Simulation summary

- pair of neutral Si and Ge atoms in vacuum, lowest state identified, atoms colliding head-on, vs. initial relative kinetic energy: scalar-relativistic MP2 (remark: not checked against measurements) distance of closest approach at 1 eV 1.660 Å, distance of closest approach at 3 eV 1.579 Å, distance of closest approach at 10 eV 1.412 Å, distance of closest approach at 30 eV 1.186 Å, distance of closest approach at 100 eV 0.909 Å, distance of closest approach at 300 eV 0.693 Å